DFT results

Cd$_2$Pb$_3$S$_5$ (C2/m, No. 12)
functional: HSE06
calculated smallest direct gap: 1.887 eV